DFT results

When huntite-type CeSc₃(BO₃)₄ is calculated with r²SCAN+U shifted to the HSE06 gap, the n(E ⊥ c) at 589 nm is 1.78 and the RI at 589 nm (along c) is 1.72.
When Cs₂Cu₂MnCl₆ [C2/m] is calculated with r²SCAN+U+rVV10 shifted to the HSE06 gap, the n(589 nm, E ⊥ ab) is 1.84, the n_b(589 nm) is 1.87 and the refractive index at 589 nm for light polarized along a is 1.87.
We ran r²SCAN+rVV10 shifted to the HSE06 gap on Cs₄La₃BiS₈ [R3̄m] and found that its n(E ⊥ c) at 589 nm is 2.43 and its RI at 589 nm (along c) is 2.29.
When BaCaMnS3 [Pnma] is calculated with r²SCAN shifted to the HSE06 gap, the refractive index at 589 nm for light polarized along a is 2.37, the n_b(589 nm) is 2.38 and the RI at 589 nm (along c) is 2.36.
When Hf2TeSe3 [P-3m1] is calculated with r²SCAN+rVV10 shifted to the HSE06 gap, the n(E ⊥ c) at 589 nm is 4.49 and the RI at 589 nm (along c) is 3.23.
When KPbNiF₆ [P312] is calculated with r²SCAN+U shifted to the HSE06 gap, the n(E ⊥ c) at 589 nm is 1.76 and the RI at 589 nm (along c) is 1.50.
We ran r²SCAN shifted to the HSE06 gap on Na₃LiPt₂O₆ [C2/m] and found that its n(589 nm, E ⊥ ab) is 2.08, its n_b(589 nm) is 2.33 and its refractive index at 589 nm for light polarized along a is 2.34.
When K₂LiReO₄ [I4̄] is calculated with r²SCAN shifted to the HSE06 gap, the n(E ⊥ c) at 589 nm is 1.98 and the RI at 589 nm (along c) is 1.89.
We ran r²SCAN+U shifted to the HSE06 gap on CsUF5 [Imma] and found that its refractive index at 589 nm for light polarized along a is 1.47, its n_b(589 nm) is 1.44 and its RI at 589 nm (along c) is 1.47.
We ran r²SCAN+U shifted to the HSE06 gap on LiPbWF8 [I-4] and found that its n(E ⊥ c) at 589 nm is 1.69 and its RI at 589 nm (along c) is 1.76.
When PbAl₂(SeO₃)₄ [P1] is calculated with r²SCAN shifted to the HSE06 gap, the index of refraction at 20° to the b-axis for a wavelength of 589 nm is 1.87, the refractive index at 589 nm at 29° to the c axis is 1.97 and the refractive index at 589 nm in a direction 25° from the a axis is 1.99.
When (NO₂)PF₆ [Cmmm] is calculated with r²SCAN+rVV10 shifted to the HSE06 gap, the refractive index at 589 nm for light polarized along a is 1.38, the n_b(589 nm) is 1.67 and the RI at 589 nm (along c) is 1.39.
We ran r²SCAN+U+rVV10 shifted to the HSE06 gap on beta-Tl₄CrI₆ and found that its refractive index at 589 nm for light polarized along a is 2.48, its n_b(589 nm) is 2.43 and its RI at 589 nm (along c) is 2.46.
When KMnBr3 [Pnma] is calculated with r²SCAN+U+rVV10 shifted to the HSE06 gap, the refractive index at 589 nm for light polarized along a is 1.88, the n_b(589 nm) is 1.90 and the RI at 589 nm (along c) is 1.89.
When AsP₂O₇ [P1] is calculated with r²SCAN shifted to the HSE06 gap, the index of refraction at 53° to the b-axis for a wavelength of 589 nm is 1.73, the index of refraction at 37° to the b-axis for a wavelength of 589 nm is 1.74 and the refractive index at 589 nm at 26° to the c axis is 1.76.
We ran r²SCAN+rVV10 shifted to the HSE06 gap on Sr₂ZnAsP [Cmc2₁] and found that its refractive index at 589 nm for light polarized along a is 3.44, its n_b(589 nm) is 3.38 and its RI at 589 nm (along c) is 3.35.